GaAl2N2P (space group P3m1), -2.25% uniaxial strain along [11-20] | SCAN | density of states within about 0.2 eV of the Fermi level 0.065 states/eV per atom
cubic MgZrIrGa (space group F-43m) | EV93 | mean electron mass 1.43 electron masses
rhombohedral Al2ScGaN4 (space group R3m) | PBEsol | density 5.007 g/cm³ | mean distance to the nearest neighbour 2.084 Å | lattice constant a 2.982 Å | lattice constant c 29.03 Å | mean distance from the Al site to its 6 nearest neighbours 2.069 Å
tetragonal TaIr2Cu (space group P4/mmm), at the lattice parameters of TaCo2Cu | PBEsol | resistivity times mean free path, ρλ (along c) 26.14 10⁻¹⁶ Ω m²
tetragonal Ag2CdGeSe4 (space group I-4) | MS-PBEl | volume 26.9 Å³ per atom
rhombohedral Pb3Sn2S2Se3 (space group R3m), -0.5% (11-20) biaxial strain | SevenNet-0 (machine-learned potential) | energy relative to the unstrained cell -0.072 meV/atom | mean in-plane stress, positive in tension -0.408 GPa
trigonal GaAlSeS (space group P3m1) | DD-r2SCANH | theoretical smallest direct gap 3.151 eV
Hf2MoN3 (space group Immm) | PBEsol+DMFT | largest lasting moment of a d shell in the paramagnet 0.215 μB | largest instantaneous moment of a d shell 1.618 μB | mass enhancement of the quasiparticles 1.175
tetragonal ScAlIr2 (space group P4/mmm) | LDA | density of states within about 0.4 eV of the Fermi level 0.183 states/eV per atom
Pt3Se8 (space group R-3) | HISS | volume 20.6 Å³ per atom
orthorhombic Pb3ZnSTe3 (space group Amm2) | r2SCAN (remark: doubtful) | mean lattice thermal conductivity at 300 K 0.622 W/(m K) | mean lattice thermal conductivity at 300 K with a single isotope of each element 0.625 W/(m K)
cubic TaSTe (space group F-43m) | PBEsol | lowest optical phonon at the zone centre (negative if imaginary) 71.58 cm⁻¹
rhombohedral CsNa2LaCl6 (space group R3) | PET-OMat-S (machine-learned potential) | volume 32.4 Å³ per atom
ringwoodite (Mg2SiO4) | r2SCAN | lattice constant a 8.062 Å | density 3.567 g/cm³ | mean distance to the nearest neighbour 1.778 Å | shortest distance from Mg to its first shell of neighbours 2.063 Å | longest distance from Mg to its first shell of neighbours 2.063 Å [measured: a = 8.076 Å (γ (spinel), 300 K, X-ray diffraction), density 3.58 g/cm³ (spinel)]
orthorhombic Al3P2As (space group Pmn2_1), at the lattice parameters of Ga3P2As | HISS | theoretical smallest direct gap 2.266 eV
tetragonal CdHg2ZnTe4 (space group P-4m2), -1% (110) biaxial strain | HSE06 | lowest optical phonon at the zone centre (negative if imaginary) 25.10 cm⁻¹